Calculated properties

Ge₁₁C₃ (space group Cm, No. 8) was studied in DFT (r2SCAN), where its formation energy equals 0.40 eV per atom.